transition-state theory on optB88-vdW//r²SCAN+rVV10 run on SiOCH, modeled as methylated amorphous SiO₂ with 2.8 Si-CH₃ and 1.4 OH per nm², reaction O-H* + Mo(PhEt)2 → O-Mo(PhEt)(PhEt·H)* (Mo(PhEt)2 = bis(ethylbenzene)molybdenum), at a gas pressure of 10 Pa, in a 1.45 nm² simulation cell (remark: r2SCAN+rVV10 missed its lab check on sticking probabilities; a lower path may exist; one patch of a glass that a learned potential made; the product can fall back, so it assumes a further step that takes 1 s; the saddle may be that of another motion; the slab may have a lower form) finished: log₁₀ of the net reaction rate per surface site (s⁻¹) at 150 °C, side reactions ignored = -6.2, log₁₀ of the net reaction rate per surface site (s⁻¹) at 250 °C, side reactions ignored = -7.9, log₁₀ of the net reaction rate per surface site (s⁻¹) at 350 °C, side reactions ignored = -9.1, log₁₀ of the net reaction rate per surface site (s⁻¹) at 450 °C, side reactions ignored = -10.0
transition-state theory on rev-vdW-DF2//r²SCAN+rVV10 run on amorphous Si₃N₄ with 4.3 NH₂ and 4.3 NH per 100 Å² of surface, reaction Ru(dmbd)(CO)3 → RuC9H10O3(NH2)* (in which the surface's Si-N bond parts, with what it took from the surface in brackets; Ru(dmbd)(CO)3 = tricarbonyl(2,3-dimethylbutadiene)ruthenium) at a full inhibitor layer of acetylacetone (enol) (bound by Hacac + NH2* → C5H7O2* + NH3; 3.4 per nm²), less one molecule per cell,, at a gas pressure of 10 Pa, in a 1.16 nm² simulation cell (remark: not checked against measurements; its edge-sharing tetrahedra may be unusually reactive; one patch of a glass that a learned potential made; the product can fall back, so it assumes a further step that takes 1 s; the slab has a lower form; with estimated vibrations) finished: log₁₀ of the net reaction rate per surface site (s⁻¹) at 150 °C, side reactions ignored = -24.8, log₁₀ of the net reaction rate per surface site (s⁻¹) at 250 °C, side reactions ignored = -23.1, log₁₀ of the net reaction rate per surface site (s⁻¹) at 350 °C, side reactions ignored = -22.0
transition-state theory on ωB97M-V//r²SCAN+rVV10 run on a-Al₂O₃ (F coverage: 7.2 nm⁻²), reaction HfCl4 → HfCl3* + Cl*, at a gas pressure of 10 Pa, in a 1.11 nm² simulation cell (remark: r2SCAN+rVV10 missed its lab check on sticking probabilities; an unconfirmed saddle; includes a rearrangement of the surface; one patch of a glass that a learned potential made; the product can fall back, so it assumes a further step that takes 1 s; the slab has a lower form; with estimated vibrations) finished: log₁₀ of the net reaction rate per surface site (s⁻¹) at 150 °C, side reactions ignored = 2.4, log₁₀ of the net reaction rate per surface site (s⁻¹) at 250 °C, side reactions ignored = 1.9, log₁₀ of the net reaction rate per surface site (s⁻¹) at 350 °C, side reactions ignored = 0.9, log₁₀ of the net reaction rate per surface site (s⁻¹) at 450 °C, side reactions ignored = -1.1
transition-state theory on optB88-vdW//r²SCAN+rVV10 run on clean Ru(0001), reaction MoO2Cl2 → MoOCl2* + O* at a full inhibitor layer of pyridine (bound by pyridine → pyridine*; 2.5 per nm²), at a gas pressure of 10 Pa, in a 1.57 nm² simulation cell (remark: not checked against measurements; the product can fall back, so it assumes a further step that takes 1 s; with estimated vibrations) finished: log₁₀ of the net reaction rate per surface site (s⁻¹) at 250 °C, side reactions ignored = -9.4, log₁₀ of the net reaction rate per surface site (s⁻¹) at 400 °C, side reactions ignored = -7.5, log₁₀ of the net reaction rate per surface site (s⁻¹) at 550 °C, side reactions ignored = -8.2
transition-state theory on rev-vdW-DF2//r²SCAN+rVV10 run on clean W(110), reaction BuSH → SBu* + H* (by S-H scission; BuSH = butanethiol), at a gas pressure of 10 Pa, in a 1.13 nm² simulation cell (remark: this method missed its lab check on sticking probabilities; an upper limit; no saddle was found) finished: log₁₀ of the net reaction rate per surface site (s⁻¹) at 150 °C, side reactions ignored = 4.4, log₁₀ of the net reaction rate per surface site (s⁻¹) at 250 °C, side reactions ignored = 4.4, log₁₀ of the net reaction rate per surface site (s⁻¹) at 350 °C, side reactions ignored = 4.3, log₁₀ of the net reaction rate per surface site (s⁻¹) at 450 °C, side reactions ignored = 4.3